According to DFT (r2SCAN), the W–C complex (WHf–CO) in baddeleyite-type HfO2 (remark: the host may rearrange around C_O–W_Hf(+8); C_O–W_Hf(+8) may not be converged; C_O–W_Hf can rearrange into a lower defect; the host may rearrange around C_O(+6); C_O(+6) may not be converged) has an association energy (positive means attraction) for C_O^6+ + W_Hf^2+ ⇌ (C_O–W_Hf)^8+ of -2.52 eV.